Within rev-vdW-DF2, Sb4Se3 [No. 166] (uniaxial [1-100] strain of +1%) is found to have an elastic strain energy of 0.499 meV per atom and a uniaxial normal stress (compression negative) of 0.539 GPa. AuLaO2 [No. 166] ((0001)-plane biaxial strain: +1.5%) was studied in DFT (r2SCAN), where its elastic strain energy equals 4.242 meV per atom and its average in-plane stress (tensile positive) equals 2.298 GPa. BeZnSe2 [P-4m2] (-2% uniaxial strain along [001]) was studied in CHGNet 0.3.0 (machine-learned potential), where its elastic strain energy equals 1.267 meV per atom and its uniaxial normal stress (compression negative) equals -0.920 GPa. Within rVV10, BiF12MgSb [No. 1] ((001)-plane biaxial strain: +3%) is found to have an elastic strain energy of 3.941 meV per atom and an average in-plane stress (tensile positive) of 1.464 GPa. 4H-Ge [P63/mmc] (-0.8% uniaxial strain along [11-20]) was studied in r2SCAN+D3(BJ), where its elastic strain energy equals 0.673 meV per atom and its uniaxial normal stress (compression negative) equals -1.182 GPa. CaWO4 [I41/a] (+2% uniaxial strain along [001]) was studied in mBEEF, where its elastic strain energy equals 1.581 meV per atom and its uniaxial normal stress (compression negative) equals 1.873 GPa. Hf4PdPt [No. 123] (uniaxial [001] strain of +2.4%) was studied in TM (remark: doubtful), where its elastic strain energy equals 2.951 meV per atom. Within DFT (r2SCAN), ordered NbAs0.5P0.5 [No. 7] (sheared by +3.6% between the [100] and [010] axes) is found to have an elastic strain energy of 5.896 meV per atom and a shearing stress of 2.986 GPa. BaCaSr2Te4 [No. 10] ((100)-plane biaxial strain: +1%) was studied in PET-OMAD-S+D3(BJ) (machine-learned potential), where its elastic strain energy equals 1.170 meV per atom and its average in-plane stress (tensile positive) equals 0.529 GPa. As2Se3 [P-3m1] (+2.4% biaxial strain in the (0001) plane) was studied in SevenNet-l3i5+D3(BJ) (machine-learned potential), where its elastic strain energy equals 6.943 meV per atom and its average in-plane stress (tensile positive) equals 1.940 GPa. Cu2NiSc3 [No. 65] ((001)-plane biaxial strain: +3%) was studied in DFT (PBEsol) (remark: doubtful), where its elastic strain energy equals 12.62 meV per atom. Within GFN1-xTB (tight binding), Al3PAs2 [Imm2] (+3% biaxial strain in the (001) plane, other dimensions held) is found to have an elastic strain energy of 16.60 meV per atom and an average in-plane stress (tensile positive) of 3.827 GPa. Within Stillinger-Weber (force field), Cd3Se7Zn4 [No. 160] ((0001)-plane biaxial strain: -1%) is found to have an elastic strain energy of 2.048 meV per atom and an average in-plane stress (tensile positive) of -1.330 GPa. Within HSEsol, rock-salt CTa [No. 225] (uniaxial [110] strain of +4.5%) (remark: doubtful) is found to have an elastic strain energy of 35.07 meV per atom. Within N12, InLu2O6Sn3 [No. 12] ((010)-plane biaxial strain: -3%) (remark: doubtful) is found to have an elastic strain energy of 22.04 meV per atom. Within DFT (LDA), rock-salt AlN (sheared by +3.6% between the [110] and [001] axes) is found to have an elastic strain energy of 10.56 meV per atom and a shearing stress of 11.59 GPa. ordered Ge0.25Si0.75 [No. 160] ((0001)-plane biaxial strain: -0.8%) was studied in PET-OMAD-S (machine-learned potential), where its elastic strain energy equals 1.512 meV per atom and its average in-plane stress (tensile positive) equals -1.492 GPa. Within DFT (r2SCAN), Pb5S2Se2Te [No. 160] (uniaxial [0001] strain of +1%) is found to have an elastic strain energy of 0.437 meV per atom and a uniaxial normal stress (compression negative) of 0.487 GPa. β-Mg2Si ((001)-plane biaxial strain: +1%) was studied in DFT (LDA), where its elastic strain energy equals 1.699 meV per atom and its average in-plane stress (tensile positive) equals 1.344 GPa. ordered MgS0.5Te0.5 [No. 156] ((0001)-plane biaxial strain: +0.75%) was studied in DFT (r2SCAN), where its elastic strain energy equals 0.744 meV per atom and its average in-plane stress (tensile positive) equals 0.583 GPa. AlCuS2 [No. 194] (uniaxial [11-20] strain of -1.2%) was studied in vdW-DF-C09, where its elastic strain energy equals 0.870 meV per atom and its uniaxial normal stress (compression negative) equals -1.292 GPa. Within hybrid DFT (HSE06), AgAu2In2Sn [No. 115] ((001)-plane biaxial strain: -0.75%) (remark: doubtful) is found to have an elastic strain energy of 0.868 meV per atom. I3PZn3 [No. 6] (-3.6% [100] uniaxial strain, lateral dimensions fixed) was studied in DFT (r2SCAN), where its elastic strain energy equals 8.603 meV per atom and its uniaxial normal stress (compression negative) equals -2.642 GPa. LT-GePtTi ((001) plane strained biaxially by +1.6%, remaining dimensions unchanged) was studied in DFT (r2SCAN), where its elastic strain energy equals 9.409 meV per atom and its average in-plane stress (tensile positive) equals 5.409 GPa. hexagonal La2O3 [P-3m1] (+1.6% biaxial strain in the (10-10) plane) was studied in rVV10, where its elastic strain energy equals 2.946 meV per atom and its average in-plane stress (tensile positive) equals 1.752 GPa. Within PET-OMAD-S (machine-learned potential), Mg2Y3Sc [P4/mmm] (-1.5% uniaxial strain along [100]) is found to have an elastic strain energy of 0.343 meV per atom and a uniaxial normal stress (compression negative) of -0.194 GPa. Within Tersoff (force field), low cristobalite (O2Si) ((001)-plane biaxial strain: +0.5%) is found to have an elastic strain energy of 0.234 meV per atom and an average in-plane stress (tensile positive) of 0.492 GPa. Within Tersoff (force field), wurtzite ZnO [P63mc] (+0.8% biaxial strain in the (10-10) plane) is found to have an elastic strain energy of 1.017 meV per atom and an average in-plane stress (tensile positive) of 1.763 GPa. Within hybrid DFT (HSE06), As2In5NP2 [No. 160] ((0001)-plane biaxial strain: -0.8%) is found to have an elastic strain energy of 1.424 meV per atom and an average in-plane stress (tensile positive) of -1.145 GPa. Within DFT (PBEsol), InN4Sc2Y [No. 65] ((001) plane strained biaxially by +1%, remaining dimensions unchanged) is found to have an elastic strain energy of 3.242 meV per atom and an average in-plane stress (tensile positive) of 4.383 GPa. Within MACE-MPA-0 (machine-learned potential), Sc5C3N [P63mc] (+1.5% shear strain between [0001] and [1-100]) is found to have an elastic strain energy of 0.756 meV per atom and a shearing stress of 1.066 GPa. ordered Ga0.5Al0.5P [No. 115] (sheared by +2.25% between the [100] and [001] axes) was studied in GFN1-xTB (tight binding), where its elastic strain energy equals 1.645 meV per atom and its shearing stress equals 1.088 GPa.